crystal  case  functional  net spin population on the first reactant's atoms
transition state of the gas-phase ligand exchange Ru(acac)3 + BH3 → RuH(acac)2 + BH2OC(CH3)(CHC(CH3)(O))  doublet path, step 2 of 2; acac: acetylacetonate  ωB97X-D3(BJ)  0.91
transition state for the gas-phase ligand-exchange reaction WH₃Br₂ + SiH₄ → WH₄Br + SiH₃Br  doublet path  ωB97X-D3(BJ)  0.78